Computed values

a ZrO2(100) slab [P42/nmc] (t_film = 7.2 Å) was studied in vdW-DF, where its ionization potential (IP) equals 6.15 eV.